Calculations on NbSiC$_{2}$ (space group No. 160) with DFT (r2SCAN) yield an energy of formation of 0.02 eV per atom.
With DFT (PBE), we obtain for AlAgLi$_{2}$N$_{2}$ (space group No. 31) an energy of formation of -0.41 eV per atom.
Calculations on In4AlGaAs3Sb3 (space group #8) with DFT (PBE) yield an energy of formation of -0.19 eV per atom.
With DFT (PBE), we obtain for an ultrathin sheet of VHfS$_{4}$ (space group No. 10) (1L) (remark: doubtful: it includes the strain energy of another functional's geometry) an energy of formation of -1.22 eV per atom.
Calculations on GeSiO$_{4}$ (space group No. 13) with DFT (PBE) yield an energy of formation of -2.01 eV per atom.
Calculations on CoFeMn (space group No. 42) with DFT (PBE) yield an energy of formation of 0.09 eV per atom.
Calculations on AgLaSb$_{2}$ (space group No. 129) with DFT (PBEsol) yield an energy of formation of -0.78 eV per atom.
Calculations on Al$_{2}$GaInO$_{6}$ (space group No. 8) with DFT (r2SCAN) (remark: doubtful: it includes the strain energy of another functional's geometry) yield an energy of formation of -2.62 eV per atom.
Calculations on MoSeTe (space group No. 164) with PET-OMAD-S+D3(BJ) (machine-learned potential) yield an energy of formation of -0.45 eV per atom.
Calculations on an ultrathin sheet of CrTa$_{3}$Te$_{8}$ with MACE-MPA-0 (machine-learned potential) (remark: not the ground state) yield an energy of formation of -0.32 eV per atom.
Calculations on SbI$_{3}$Cl$_{8}$ (space group No. 2) with DFT-LDA (remark: doubtful: it includes the strain energy of another functional's geometry) yield an energy of formation of -0.70 eV per atom.
Calculations on thortveitite-type V$_{2}$Cd$_{2}$O$_{7}$ with DFT (PBE) yield an energy of formation of -1.97 eV per atom.
With DFT (PBEsol), we obtain for Bi$_{2}$O$_{2}$S (space group No. 139) an energy of formation of -1.05 eV per atom.
Calculations on D03 W$_{3}$Ta with DFT (PBEsol) yield an energy of formation of -0.09 eV per atom.
Calculations on CdMgGe$_{2}$O$_{6}$ (space group No. 146) with DFT (PBEsol) yield an energy of formation of -1.87 eV per atom.
Calculations on Pt$_{2}$PdCs$_{2}$S$_{4}$ (space group No. 12) with optB88-vdW yield an energy of formation of -0.88 eV per atom.
With PBE+D3(BJ), we obtain for Sn$_{2}$TeSe$_{3}$ (space group No. 12) an energy of formation of -0.29 eV per atom.
With PET-OMAD-S+D3(BJ) (machine-learned potential), we obtain for Bi4Sb4Te3Se3 (space group Cm) an energy of formation of -0.17 eV per atom.
Calculations on NbZr$_{2}$N$_{3}$ (space group No. 71) with DFT (PBEsol) (remark: doubtful: it includes the strain energy of another functional's geometry) yield an energy of formation of -1.75 eV per atom.
Calculations on NbV2B3 (space group I4/mmm) with PET-OMat-S (machine-learned potential) yield an energy of formation of -0.42 eV per atom.
With DFT (PBEsol), we obtain for Ba3SrZr2O8 (space group Amm2) an energy of formation of -3.22 eV per atom.
Calculations on ZnCa$_{2}$BN$_{3}$ (space group No. 139) with DFT (PBEsol) (remark: doubtful: it includes the strain energy of another functional's geometry) yield an energy of formation of -0.99 eV per atom.
With rev-vdW-DF2, we obtain for NbSe$_{2}$Br$_{2}$ (space group No. 12) (remark: doubtful: it includes the strain energy of another functional's geometry) an energy of formation of -0.91 eV per atom.
With BLYP, we obtain for AlScGa$_{2}$O$_{6}$ (space group No. 1) (remark: doubtful: it includes the strain energy of another functional's geometry) an energy of formation of -2.55 eV per atom.
With PBEsol+D3(BJ), we obtain for NaLiMg2F6 (space group Amm2) (remark: doubtful: it includes the strain energy of another functional's geometry) an energy of formation of -3.24 eV per atom.
With DFT (PBE), we obtain for TiCoNiSi2 (space group I-4m2) (remark: doubtful: it includes the strain energy of another functional's geometry) an energy of formation of -0.61 eV per atom.
With revPBE, we obtain for SnRh$_{2}$ (space group No. 62) (remark: doubtful: it includes the strain energy of another functional's geometry) an energy of formation of -0.23 eV per atom.
With r²SCAN+rVV10, we obtain for HfZr2Ti2N5 (space group Immm) (remark: doubtful: it includes the strain energy of another functional's geometry) an energy of formation of -2.02 eV per atom.
Calculations on Hf$_{2}$SiGe$_{3}$N$_{8}$ (space group No. 8) with SevenNet-l3i5 (machine-learned potential) yield an energy of formation of -0.57 eV per atom.
With DFT (PBEsol), we obtain for SnO$_{2}$ (space group No. 194) an energy of formation of -1.24 eV per atom. In the lab, SnO2 (rutile, P42/mnm) shows a formation enthalpy of -138.8 kcal/mol, or -2.006 eV/atom.
Calculations on Ni2Al5 (space group R-3m) with DFT (PBE) yield an energy of formation of -0.27 eV per atom.
Calculations on GeSnO4 (space group P21/c) with SevenNet-0+D3(BJ) (machine-learned potential) yield an energy of formation of -1.76 eV per atom.